Calculated properties

1. tetragonal Sr$_{2}$InSn$_{2}$ (P4/mnc, #128): DFT-r2SCAN volume 32.3 Å³ per atom
2. rhombohedral TiVF$_{6}$ (R$\bar{3}$, #148): r²SCAN+U shear modulus 27.4 GPa, Young's modulus 50.8 GPa, Poisson ratio -0.07, density 3.19 g/cm³, hydrostatic bulk modulus 10.3 GPa, universal anisotropy index 5.2
3. tetragonal Ta$_{4}$NiSi (I422, #97): DFT-r2SCAN states at Fermi level with spin-orbit coupling 0.48 per eV per atom, cohesive energy with spin-orbit coupling 7.05 eV/atom
4. Co2NbGa (Fm-3m): DFT-r2SCAN site moments (Co) 1.18 μB, site moments (Nb) -0.11 μB
5. hexagonal Ta$_{4}$Co$_{3}$ (P6/mmm, #191): DFT-r2SCAN resistivity times mean free path along worst axis 14.8 ×10⁻¹⁶ Ω m²
6. hexagonal ZrTiCS (P6$_{3}$mc, #186): DFT-r2SCAN nearest neighbours (Ti–C) 2.19 Å, nearest neighbours (Zr–C) 2.30 Å, nearest neighbours (Ti–S) 2.54 Å
7. PdPtCuIn (I-4m2): DFT-r2SCAN elastic constant (C11) 223 GPa, elastic constant (C12) 140 GPa, elastic constant (C13) 151 GPa, elastic constant (C33) 218 GPa, elastic constant (C44) 75.5 GPa, elastic constant (C66) 73.4 GPa
8. V4CrRu (Cmmm): DFT-r2SCAN elastic constant (C11) 373 GPa, elastic constant (C12) 143 GPa, elastic constant (C13) 207 GPa, elastic constant (C22) 416 GPa, elastic constant (C23) 142 GPa, elastic constant (C33) 372 GPa